Simulation summary

crystal  symmetry  functional  result  experimental value
TaB2Se4  P3m1, no. 156  DFT (PBE)  density 5.83 g/cm³; energy above competing phases -11 meV/atom; cohesive energy 4.87 eV/atom; states at Fermi level 0.41 per eV per atom  -
LuYO2Te  P4/nmm  r2SCAN meta-GGA  density 7.55 g/cm³; energy above competing phases 9 meV/atom; cohesive energy 6.48 eV/atom  -
ScZr2S4  P4/mmm, no. 123  r2SCAN meta-GGA  density 4.29 g/cm³; cohesive energy 5.75 eV/atom; states at Fermi level 0.36 per eV per atom  -
Zr3IrTe3  P63/m, no. 176  r2SCAN+rVV10  density 6.81 g/cm³; energy above competing phases 203 meV/atom; cohesive energy 5.56 eV/atom; states at Fermi level 0.84 per eV per atom  -
Ba2Sr3Ge3  I4cm, no. 108  r2SCAN meta-GGA  density 4.47 g/cm³; energy above competing phases 26 meV/atom; cohesive energy 3.29 eV/atom; states at Fermi level 0.12 per eV per atom  -
LaOBr  P4/nmm  r2SCAN+D4  density 6.06 g/cm³; energy above competing phases -171 meV/atom  density 6.11 g/cm³ (PbFCl type, X-ray density from lattice constants, X-ray diffraction)
Ta3B2  P4/mbm, no. 127  r2SCAN meta-GGA  density 14.91 g/cm³; cohesive energy 7.99 eV/atom; states at Fermi level 0.242 per eV per atom  density 15 g/cm³ (X-ray)
CeThO4  P4/mmm, no. 123  r2SCAN+rVV10  density 8.67 g/cm³; energy above competing phases 9 meV/atom; cohesive energy 7.68 eV/atom  -
Cs2Ge2O5  Cc, no. 9  r2SCAN meta-GGA  density 4.39 g/cm³; energy above competing phases 10 meV/atom; cohesive energy 4.50 eV/atom  -
Li9Cu4Cl7  Cmmm, no. 65  optB86b-vdW  density 2.85 g/cm³; energy above competing phases 82 meV/atom; states at Fermi level 0.12 per eV per atom  -
Ta2Ru3RhB4  P1, no. 1  r2SCAN meta-GGA  density 11.99 g/cm³; energy above competing phases 26 meV/atom; cohesive energy 7.05 eV/atom; states at Fermi level 0.56 per eV per atom  -
NbRu2Zn  Fm-3m, no. 225  DFT (PBEsol)  density 10.49 g/cm³; states at Fermi level 0.88 per eV per atom  -
Sc3BSb  Pm-3m, no. 221  r2SCAN meta-GGA  density 4.48 g/cm³; cohesive energy 4.92 eV/atom; states at Fermi level 0.51 per eV per atom  -
CsHSe  P4/nmm, no. 129  r2SCAN meta-GGA  density 3.98 g/cm³; cohesive energy 2.69 eV/atom  -
YbMgGaH  P4/nmm, no. 129  DFT (PBE)  density 6.34 g/cm³; energy above competing phases 58 meV/atom; cohesive energy 2.39 eV/atom; states at Fermi level 0.64 per eV per atom  -
SrMoO2N  Pmma, no. 51  r2SCAN meta-GGA  density 6.08 g/cm³; energy above competing phases -52 meV/atom; cohesive energy 5.72 eV/atom; states at Fermi level 0.24 per eV per atom  -